* oxygen impurity at the CSL Σ5 (210)[001] symmetric tilt boundary in fcc silver, most stable interstitial site, one solute atom per 0.75 nm²: r2SCAN (remark: this method missed its lab check) segregation energy with respect to the interstitial solute in bulk Ag (negative if bound) -0.57 eV